formula, symmetry, system, method, remark, result, measured
cabriite (SnCuPd₂), -, "gold substituting for palladium (AuPd) (site 3 of 5), 6.25% Au substitution", PBEsol, -, density of states within about 0.4 eV of the Fermi energy 0.463 states/eV per atom, -
ZnPd₆Zr, No. 123, "neutral vacant zinc site (VZn), calculated in a cell of 32 atoms", r2SCAN+D3(BJ), -, density of states within about 0.4 eV of the Fermi energy 0.648 states/eV per atom, -
AuLa₂Si₂, No. 12, -, r2SCAN, -, density of states within about 0.4 eV of the Fermi energy 0.629 states/eV per atom, -
TaPd6Te, P4/mmm, "neutral Pd vacancy (next to 8 Pd, 2 Ta and 2 Te), 32-atom cell", HISS, -, density of states within about 0.4 eV of the Fermi energy 0.333 states/eV per atom, -
Ga₃AuV₁₂, No. 47, "neutral vacant gallium site (Va_Ga) (site 2 of 2), calculated in a cell of 32 atoms", r2SCAN, -, density of states within about 0.4 eV of the Fermi energy 1.210 states/eV per atom, -
Mo2Rh12SnGe, I4/mmm, -, r2SCAN, -, density of states within about 0.4 eV of the Fermi energy 0.662 states/eV per atom; energy relative to the composition-weighted average of MoRh₆Sn and MoRh₆Ge in their P4/mmm forms 6.687 meV/atom, -
BaAuGe, P63/mmc, "Rb substituting for Ba, 5.56% Rb", PBEsol, -, density of states within about 0.4 eV of the Fermi energy 0.721 states/eV per atom, -
Ta2W2MoRu5, P2/m, -, HSE06, -, density of states within about 0.4 eV of the Fermi energy 0.385 states/eV per atom, -
Ba5Ag, P4/mmm, -, MS-PBEl, -, density of states within about 0.4 eV of the Fermi energy 1.407 states/eV per atom, -
InCo₄Se₈, No. 216, "neutral indium on the cobalt site (InCo), calculated in a cell of 26 atoms", rMS-RPBEl, -, density of states within about 0.4 eV of the Fermi energy 0.489 states/eV per atom, -
Cu₃AsS₄, No. 215, "cobalt substituting for copper (CoCu), 1/12 substitution", PBEsol, -, density of states within about 0.4 eV of the Fermi energy 0.425 states/eV per atom; spin polarization P close to the Fermi level -4.01 %; largest on-site spin moment 1.296 μB, -
Fe11CoB4, Pm, -, PBEsol, -, density of states within about 0.4 eV of the Fermi energy 0.987 states/eV per atom; spin polarization P close to the Fermi level -6.20 %; largest on-site spin moment 2.179 μB; energy relative to the composition-weighted average of Fe₃B and Co₃B in their Pnma forms 3.252 meV/atom, -
InVNbC, No. 164, "gallium substituting for indium (Ga_In), 12.5% Ga substitution", PBEsol, -, density of states within about 0.4 eV of the Fermi energy 0.575 states/eV per atom, -
GaNb₃C, No. 63, -, r2SCAN, -, density of states within about 0.4 eV of the Fermi energy 0.419 states/eV per atom, -
bcc gold, -, "substitutional nickel (NiAu), 6.25% Ni substitution", PBEsol, -, density of states within about 0.4 eV of the Fermi energy 0.407 states/eV per atom, -
Al₃Zr₁₂Mg, No. 123, "nickel substituting for aluminum (NiAl) (site 2 of 2), 1/6 substitution", r2SCAN, -, density of states within about 0.4 eV of the Fermi energy 0.922 states/eV per atom, -
Heusler GaMnCo₂, -, -, PBEsol, -, density of states within about 0.4 eV of the Fermi energy 0.704 states/eV per atom; spin polarization P close to the Fermi level 59.40 %; largest on-site spin moment 2.636 μB, "ordered moment = 3 μB (L21, for Mn)"
Ag2V3S6Te, P-62m, "Zn substituting for Ag, 1 in 6", HSE12, -, density of states within about 0.4 eV of the Fermi energy 0.230 states/eV per atom, -
Ba3ZrRu2O9, P63/mmc, "Cr substituting for Ru, 1 in 4", r2SCAN, doubtful, density of states within about 0.4 eV of the Fermi energy 0.233 states/eV per atom; total spin magnetic moment of the cell 2.009 μB, -
Cu4Pd2Co8NiPt, I4/mmm, -, r2SCAN, -, density of states within about 0.4 eV of the Fermi energy 0.829 states/eV per atom; spin polarization P close to the Fermi level -68.88 %; largest on-site spin moment 2.044 μB; energy relative to the composition-weighted average of Cu₂PdCo₄Ni and Cu₂PdCo₄Pt in their P4/mmm forms 2.567 meV/atom, -
Nb₈N, No. 136, "sulfur substituting for nitrogen (SN), 1/4 substitution", r2SCAN+SOC, -, density of states within about 0.4 eV of the Fermi energy 0.818 states/eV per atom, -
La₈AsTe₄S₃, No. 166, -, vdW-DF3-opt2, -, density of states within about 0.4 eV of the Fermi energy 0.478 states/eV per atom, -
Al₆Ag, No. 139, "neutral vacant aluminum site (VAl) (site 3 of 3), calculated in a cell of 35 atoms", HSE06, -, density of states within about 0.4 eV of the Fermi energy 0.293 states/eV per atom, -
NiIrBa₂O₆, No. 225, -, PBEsol, "doubtful: the moment doesn't fit the electron count, so bands are partly filled on this k-mesh", density of states within about 0.4 eV of the Fermi energy 0.502 states/eV per atom; spin polarization P close to the Fermi level 5.43 %; largest on-site spin moment 1.651 μB, -
Pd₇La, No. 225, "neutral palladium on the lanthanum site (PdLa), calculated in a cell of 32 atoms", BEEF-vdW, doubtful, density of states within about 0.4 eV of the Fermi energy 1.303 states/eV per atom, -
Cu₁₀Au₅Ag, No. 71, -, PBEsol, -, density of states within about 0.4 eV of the Fermi energy 0.275 states/eV per atom; energy relative to the composition-weighted average of Au₃Cu₅ and Ag₃Cu₅ in their Cmmm forms -8.673 meV/atom, -
α-tin, No. 227, "substitutional rhodium (RhSn), 1/32 substitution", HSE06, -, density of states within about 0.4 eV of the Fermi energy 0.191 states/eV per atom, -
ZrPdIn5, P4/mmm, -, PBEsol, -, density of states within about 0.4 eV of the Fermi energy 0.479 states/eV per atom, -
MnNiN2, I-42d, "Al substituting for Ni, 1 in 8", PBEsol, -, density of states within about 0.4 eV of the Fermi energy 0.668 states/eV per atom, -
Sn₆Cu₅Au, No. 164, "antimony substituting for tin (SbSn) (site 2 of 3), 16.7% Sb substitution", optB88-vdW, -, density of states within about 0.4 eV of the Fermi energy 0.395 states/eV per atom, -
TiHf₂Se₃Te₃, No. 156, "phosphorus substituting for tellurium (PTe) (site 3 of 3), 1/12 substitution", r2SCAN, -, density of states within about 0.4 eV of the Fermi energy 0.194 states/eV per atom, -
GeCr2VSe6, R3, -, HSE06, -, density of states within about 0.4 eV of the Fermi energy 0.162 states/eV per atom; spin polarization P close to the Fermi level 49.62 %; largest on-site spin moment 3.136 μB, -